Formula	Space group	System	Functional	Result
Pt7Cu4	#2	neutral copper on the platinum site (site 2 of 4), Cu-rich case, periodic cell with 33 atoms	PBEsol	energy of formation -0.29 eV
Cu6Zn5Ge	#10	(001) slab, slab thickness = 19.1 Å	LDA	work function φ 4.99 eV